Computed values

formula & space group & case & functional & remark & result \\
\hline
KCuSe & P6_3/mmc & phosphorus-on-selenium substitution (P_Se), 1 in 8 & AM05 & doubtful & total magnetic moment per cell 0.243 Bohr magnetons; highest spin moment of any atom 0.032 Bohr magnetons \\
CsI2Br & Pnma & neutral bromine vacancy defect (v_Br), 32-atom cell & v2-sregTM & - & total magnetic moment per cell 1.001 Bohr magnetons; highest spin moment of any atom 0.343 Bohr magnetons \\
Cd7HgS7Se & R3m & neutral cadmium vacancy defect (v_Cd) (site 7 of 7), 48-atom cell & TM & doubtful: the moment doesn't fit the electron count, so bands are partly filled on this k-mesh & total magnetic moment per cell 1.322 Bohr magnetons; highest spin moment of any atom 0.153 Bohr magnetons \\
K2LaO6I & Fm-3m & N substituting for O, 16.7% N & EV93 & - & total magnetic moment per cell 1 Bohr magnetons; highest spin moment of any atom 0.514 Bohr magnetons \\
diamond cubic Si & Fd-3m & Mo substituting for Si, 1 in 54 & r²SCAN & - & total magnetic moment per cell 2 Bohr magnetons \\
Cs2NaTlF6 & Fm-3m & neutral Na vacancy, 40-atom cell & PBEsol+D3(BJ) & - & total magnetic moment per cell 1 Bohr magnetons; highest spin moment of any atom 0.093 Bohr magnetons \\
MnO2 & Fd-3m & Fe substituting for Mn, 1 in 8 & r2SCAN+rVV10 & not the ground state & total magnetic moment per cell 23 Bohr magnetons; highest spin moment of any atom 2.692 Bohr magnetons \\
WOCl4 & I4 & V substituting for W, 1 in 5 & SCAN & - & total magnetic moment per cell 0.993 Bohr magnetons; highest spin moment of any atom 0.197 Bohr magnetons \\
VNbW2O10 & P4mm & neutral oxygen vacancy defect (Va_O) (next to 1 Nb), 28-atom cell & GGA-PBEsol & doubtful & total magnetic moment per cell 0.270 Bohr magnetons \\
TeO3 & R-3c & phosphorus-on-tellurium substitution (P_Te), 1 in 8 & r2SCAN+SOC & - & total magnetic moment per cell 0.999 Bohr magnetons; highest spin moment of any atom 0.145 Bohr magnetons; highest atom-resolved orbital moment mL in absolute value 0.014 Bohr magnetons \\
ZnAl2Se4 & P-42m & copper-on-zinc substitution (Cu_Zn), 1 in 8 & LC-ωPBE & - & total magnetic moment per cell 1 Bohr magnetons; highest spin moment of any atom 0.399 Bohr magnetons \\
Fe & Fm-3m & substitutional lithium atom (Li_Fe), 1 in 27 & r²SCAN & doubtful: the cells may be in different spin or electronic states, so their differences needn't come from the stated change & total magnetic moment per cell 68.82 Bohr magnetons \\
MgVI4 & - & neutral iodine vacancy defect (Va_I) (next to 1 Mg and 2 V) in a sheet, 36-atom cell & r²SCAN & - & total magnetic moment per cell 19 Bohr magnetons; highest spin moment of any atom 3.002 Bohr magnetons \\
GaAl5P6 & R3 & Pb substituting for Al (site 2 of 3), 1 in 20 & LDA & doubtful: the k-mesh, or the interpolation on it, may be too coarse & total magnetic moment per cell 0.000 Bohr magnetons; highest spin moment of any atom 0.000 Bohr magnetons \\
Bi4Si3O12 & I-43d & zinc-on-silicon substitution (Zn_Si), 1 in 6 & GAM & - & total magnetic moment per cell 2 Bohr magnetons; highest spin moment of any atom 0.141 Bohr magnetons \\
KAl2NbO6 & C2/c & neutral Nb vacancy, 40-atom cell & RS-DDH & - & total magnetic moment per cell 5 Bohr magnetons; highest spin moment of any atom 0.914 Bohr magnetons \\